compound & case & theory & remark & shift on doping of the fourth-lowest level into which the conduction band edge splits (minority spin) [eV] & spectral weight of the fourth-lowest level into which the conduction band edge splits (minority spin) [%] \\
\hline
4H polytype of SiC (P6₃mc) with zinc substituted for 6.25% of its silicon atoms (3.0×10²¹ dopants per cm³) & periodically repeated neutral dopants, h site coordinated by 4 C, r2SCAN lattice constants of the pristine host, site symmetry 3m, no SOC & r2SCAN & not checked against measurements; another form is close in energy, and other methods may prefer it; its carriers are neither clearly free nor bound & 0.684 & 9 \\